Simulation summary

We ran r2SCAN+rVV10 on the band of the Si-O stretch of OH bonded to Si (mixed with the bend of OH bonded to Si; motion of the slab's own bonds; 5 modes per cell) at the reacting site before the step O-H* + BCl3 → O-BCl2* + HCl on Q³ α-cristobalite SiO2(101) surface (4.9 SiOH nm⁻²) (in-plane cell area of 1.6 nm²) (remark: such values missed their lab check in r2SCAN+rVV10) and found that its harmonic wavenumber of the band's lowest mode is 891 cm-1 and its harmonic wavenumber of the band's highest mode is 957 cm-1.